Computed values

At the GGA-PBEsol level, CeGaO3 (space group Pm-3m) shows a mean density of states in a window of roughly ±0.2 eV centred on E_F of 1.794 states/eV per atom, a spin polarisation in the vicinity of the Fermi level of 100 % and a maximum local spin moment of 0.977 μ_B.
According to HSE, Pb2CaB6O12 (space group R-3) (-0.75% biaxial strain in the (0001) plane) has a computed direct gap E_g,dir of 5.721 eV.